* SiH3(NiPr2) adsorbed on amorphous Al2O3 with 7.2 OH per nm², coverage 0.90 per nm², intact: r²SCAN+rVV10 (remark: one small patch, and a learned potential made the glass; the surface is metastable, as it has a lower form) deformation energy of the substrate 0.08 eV, ΔE_def of the adsorbate 0.16 eV, adsorbate-surface interaction energy relative to the deformed fragments -1.19 eV, ΔEc,nl on adsorption (nonlocal dispersion term) -0.49 eV
* iPrOH adsorbed on α-cristobalite SiO2(101) with 4.9 single silanols per nm², molecular adsorption, coverage 0.61 nm⁻²: r²SCAN+rVV10 deformation energy of the substrate 0.28 eV, ΔE_def of the adsorbate 0.02 eV, adsorbate-surface interaction energy relative to the deformed fragments -1.22 eV, ΔEc,nl on adsorption (nonlocal dispersion term) -0.17 eV